| compound | space group | system | functional | remark | result |
|---|---|---|---|---|---|
| an extra Rh atom in amorphous Y2Si2O7 | - | charge +1, mean over cells | HSE06 on r2SCAN geometries | not checked against measurements; a learned potential made the glass | barrier to migrate 10 Å from its lowest site 2.74 eV |
| rhombohedral barium titanate | R3m, #160 | W in an interstitial position | r2SCAN with HSE06 band edges | a lower state may be missing; spin-orbit coupling matters here, and is left out; less sure for a partly filled d or f shell; an unsure finite-size correction; the host's gap is unsure; the guest may have taken a host atom's site | transition level above valence band (+6/+5) 2.13 eV; transition level below conduction band (+6/+5) 1.83 eV |
| gaseous TaF4(NiPr2) | - | name: (diisopropylamido)tetrafluorotantalum | binary-encounter-Bethe (BEB) theory on G0W0 levels//ωB97X-D3(BJ) | not checked against measurements | peak total electron-impact ionization cross section 26.9 Å²; electron energy at the peak of the ionization cross section 88 eV |
| reaction Rh(EtCp)(chd)(g) + 9/2 CH3OH(g) → Rh(s) + 13/2 C2H4(g) + 9/2 HCHO(g) | - | chd: 1,3-cyclohexadiene | ωB97M(2) with measured sublimation enthalpies | the same calculation in ωB97M-V missed its lab check | reaction enthalpy at 298 K 6.45 eV |
| GaAs (gallium arsenide) | - | Ta in an interstitial position, charge +2, spin 3/2, about Td symmetry, nucleus: Ta with 4 Ga at 2.67 to 2.68 Å and 6 As at 2.84 Å, part of the defect and with the most spin | HSE06 | transition-metal guests' couplings missed their lab check; much of the isotropic part may be the PAW potential's error; the PAW potential made test molecules' isotropic parts too large; the orbital term is left out, and may be large; the isotropic part lacks core polarization; in a test radical the isotropic part was over 25% off the all-electron value | isotropic ¹⁸¹Ta hyperfine coupling a -164 MHz |
| aqueous [Zr(C2H4NO2)(OH)2(H2O)3]⁺ ion | - | pentagonal bipyramidal, singlet, ligand bound by 1 amine N and 1 carboxyl O; ligand, in any protonation state: glycinate | B3LYP-D4/C-PCM with no outer waters | - | bond length from Zr to the ligand's carboxyl O 2.144 Å; bond length from Zr to the ligand's amine N 2.361 Å; bond length from Zr to hydroxide 1.993 Å; shortest bond length from Zr to water 2.277 Å; longest bond length from Zr to water 2.344 Å |
| SiH(NMe2)3 adsorbed on hydroxylated β-Ga2O3(010), with 5.8 terminal OH and 5.8 bridging OH per nm² | - | coverage 0.73 per nm², intact | r2SCAN+rVV10 | - | deformation energy of the surface 0.05 eV; deformation energy of the adsorbate 0.06 eV; interaction energy of the deformed adsorbate and surface -1.10 eV; nonlocal dispersion term of the adsorption energy -0.52 eV |
| gas-phase dissociative ionization e⁻ + V(NtBu)Cl3 → VCl3 + NtBu⁺ (rearranged) + 2 e⁻ | - | - | ωB97M-V//ωB97X-D3(BJ) | not checked against measurements; the double hybrid and the other functionals disagree | thermochemical threshold energy at 0 K 9.45 eV |
| W(110) with 0.9×10¹⁴ Cl/cm² on its terrace | - | etch step *WCl2 + *Cl → WCl3(g) (the W is an adatom, and takes Cl from the terrace), 1.13 nm² supercell | r2SCAN+rVV10 | not checked against measurements; the open-shell product is less sure | reaction energy (to the separated products) 6.78 eV; desorption energy of the gaseous product 5.78 eV |
| Mo (molybdenum) | Im-3m, #229 | pair of boron and hydrogen interstitials, 108 atoms in the defect-free supercell | r²SCAN | not checked against measurements; only an order of magnitude, with no vibrational entropy | log10 of the equilibrium pairing constant (the pairs' concentration over the product of the lone atoms', all per host atom, in dilute solution at 100 °C) 1.8; log10 of the equilibrium pairing constant (the pairs' concentration over the product of the lone atoms', all per host atom, in dilute solution at 400 °C) 1.3 |
| alpha-alumina | - | vacancy–Hf complex (V_{Al}–Hf_{Al}), charge -2, atom: Hf with 6 O at 1.89 to 2.24 Å, part of the defect | HSE06 ΔSCF on r2SCAN geometries | such values missed their lab check, which had only other elements; the frozen core may make Hf's shifts 10 to 20% too large | core-level Hf 4f binding-energy shift (relative to Hf on Al's site at charge +1) -1.15 eV |
| (111) face of silicon with one OH grafted onto each outermost silicon atom | - | band of the O-H stretch of OH bonded to Si (8 modes per cell) at the reacting site before the step O-H* + HfCl4 → O-HfCl3* + HCl, 1.2 nm² surface cell | PBEsol | not checked against measurements; an idealized termination | infrared intensity (per cell, field normal to the surface) 120 km/mol |
| Co (cobalt) | P63/mmc, #194 | freestanding 0.79-nm-thick (0001)-oriented thin film, thickness: 4 atomic layers, top-side adsorbate: ordered Cl at 9.6 atoms/nm², temperature: 300 K, transport direction: [11-20] | PBEsol | not checked against measurements; a lower magnetic state may have been missed; the adsorbed atoms are so close that they probably repel and overlap | ballistic conductance per width (Fermi level shifted by -0.2 eV) 9.08 G₀/nm; ballistic conductance per width (Fermi level shifted by -0.1 eV) 8.96 G₀/nm; ballistic conductance per width (Fermi level shifted by +0.1 eV) 10.8 G₀/nm; ballistic conductance per width (Fermi level shifted by +0.2 eV) 11.3 G₀/nm |
| Cl-terminated Si0.5Ge0.5(100)-(2×1) surface with one Cl per dimer atom | - | etch step (*Si)GeCl3 + Cl(g) → *Si• + GeCl4(g) (Cl• breaking the last Ge-Si back bond, from the Ge side; once the site has reacted with 2 Cl2), initial bond lengths at one Ge site: Ge–Cl 2.17, 2.17, 2.17 Å, Ge–Si 2.52 Å, cell area 1.22 nm² | HSE06-D3(BJ)//r2SCAN+rVV10 with a ωB97M-V cluster correction | r2SCAN+rVV10 missed its lab check on barriers; includes the strain of a crowded layer; one random arrangement of the alloy; semilocal DFT tends to lower or remove radicals' barriers; without the halogen atom's spin-orbit coupling | transition-state energy (relative to the separated reactants) 0.35 eV |
| Al | Fm-3m | Fe on Al's site at the 1/2⟨110⟩ 60° dislocation, Burgers vector 1/2⟨110⟩, line along ⟨110⟩, glide plane (111), one defect per 8.5 Å of line | PBEsol | the same calculation in r2SCAN missed its lab check | binding energy to the dislocation (positive if they attract) 0.38 eV |
| amorphous In-Ga oxide (In:Ga = 1:2) | - | Ga atom (bonded to 4 O; 3.68 Å from the defect) at an O vacancy (charge +2; the missing O was bonded to 2 In and 1 Ga; nearest metals Ga at 2.1 Å, In at 2.2 Å, In at 2.4 Å, Ga at 2.9 Å and Ga at 3.4 Å) | r²SCAN | not checked against measurements; a learned potential made the glass; without the cell's charged background, about 0.2 eV higher per unit of positive charge; with the core hole its sign may differ | initial-state Ga 1s binding-energy shift (relative to its element's mean in the defect-free film) 0.02 eV; initial-state Ga 1s binding-energy shift (relative to the same atom without the defect) 0.04 eV |
| HfZrO4 | Pc | Zn on Hf's site, net spin 0 μB at charge 0 and 1 μB at charge -1 | r²SCAN | one charge is never the lowest (negative U); from an extrapolated curve; such values missed their lab check | relaxation energy (charge 0, from the geometry of charge -1) 1.63 eV; relaxation energy (charge -1, from the geometry of charge 0) 4.05 eV |
| Ru(C2H5)Cl3* + H* → RuCl3* + C2H6* step on the (110) surface of RuAl with mixed Al/Ru termination | - | - | harmonic transition-state theory on r2SCAN+rVV10//rev-vdW-DF2 | the same calculation in rev-vdW-DF2 missed its lab check on barriers; the saddle is only one stage's, and another may be higher; DFT didn't follow the whole path; the slab's lower magnetic state isn't used | log10 of the forward rate constant in s⁻¹ (200 °C, per site at unit coverages) 2.2; log10 of the forward rate constant in s⁻¹ (300 °C, per site at unit coverages) 4.2; log10 of the forward rate constant in s⁻¹ (400 °C, per site at unit coverages) 5.6; log10 of the backward rate constant in s⁻¹ (300 °C, per site at unit coverages) 9.4 |
| La at an Hf site in a-Hf41Si11N48 | - | average over sites | RPBE on r2SCAN geometries | not checked against measurements; a learned potential made the glass; sites were chosen for an easy hop of the host's atom | binding energy to a neighbouring Hf vacancy (positive if they attract) 0.47 eV |
| CaO (calcium oxide) | Fm-3m, #225 | under [111] uniaxial tensile stress | r²SCAN | - | lowest phonon frequency (over a small supercell's wavevectors without the translations, negative if imaginary, at 15% tensile strain) 2.19 THz; lowest phonon frequency (over a small supercell's wavevectors without the translations, negative if imaginary, at 17.5% tensile strain) -0.30 THz |
| the reaction NH3* → NH2* + H* on Ir(211) precovered with 1.6 (Cp) per nm² | - | 1.82 nm² cell | harmonic transition-state theory on r2SCAN+rVV10//rev-vdW-DF2 | the same calculation in rev-vdW-DF2 missed its lab check on clean surfaces' barriers; any barrier to entering the layer is left out | log10 of the reaction probability per collision from the gas (300 °C, if the layer doesn't block it) -0.1 |
| [Ru(C6H5O7)(OH)(H2O)2] in water | - | octahedral, triplet, ligand bound by 1 alcohol O and 2 carboxyl O, protonated at carboxyl O; ligand, in any protonation state: citrate | B3LYP-D4/C-PCM with no outer waters | - | bond length from Ru to the ligand's alcohol O 1.894 Å; shortest bond length from Ru to the ligand's carboxyl O 1.969 Å; longest bond length from Ru to the ligand's carboxyl O 2.027 Å; bond length from Ru to hydroxide 1.915 Å; shortest bond length from Ru to water 2.110 Å; longest bond length from Ru to water 2.125 Å |
| gas-phase ligand transfer Mo(N(CH3)2)4 + Si2H6 -> MoH(N(CH3)2)3 + CH3N(CH3)SiH2SiH3 | - | - | ωB97M-V//ωB97X-D3(BJ) | - | Eckart tunneling factor at the highest transition state (100 °C, singlet path) 1; Eckart tunneling factor at the highest transition state (200 °C, singlet path) 1; Eckart tunneling factor at the highest transition state (300 °C, singlet path) 1; Eckart tunneling factor at the highest transition state (400 °C, singlet path) 1 |
| shorted capacitor of monoclinic (P21/c) ZrO2 (001) between Ta-ended TaN(111) electrodes | - | 8 cation planes thick, clamped to the polar phase's lattice, twofold axis a along the polar phase's long axis, rock-salt TaN strained to fit the film, abrupt single-domain model, at the wider of its two interfaces | r2SCAN+rVV10 | not checked against measurements; the film reconstructed here | distance from the film's outermost cations to the electrode's first plane 2.61 Å; buckling of the electrode's first plane 0.42 Å; Bader charge of the nearer half of the electrode 3.79 e/nm²; mean Bader charge of the film's outermost O -1.34 e; greatest height of the film's O beyond its outermost cations 1.41 Å |